Simulation summary

| formula | space group | theory | first-neighbor distance r(Ca–As) [angstrom] | first-neighbor distance r(Cd–As) [angstrom] | first-neighbor distance r(Cs–As) [angstrom] |
|---|---|---|---|---|---|
| tetragonal Cs$_{2}$CaCdAs$_{2}$ | P$\bar{4}$m2, No. 115 | r²SCAN+rVV10 | 2.88 | 2.88 | 3.73 |